DFT results

Crystal	Space group	Method	Long-wavelength index of refraction	High-frequency dielectric constant ε<sub>∞</sub>	RI at 589 nm	Double refraction at long wavelengths	Δn at 589 nm	Abbe's number
Li2Te2O5	P21/c	r2SCAN+rVV10 shifted to the HSE06 gap	1.98	3.93	2.04	0.179	0.205	26
K<sub>2</sub>NaSbF<sub>6</sub>	P2<sub>1</sub>/c	r2SCAN shifted to the HSE06 gap	1.56	2.42	1.58	0.004	0.004	31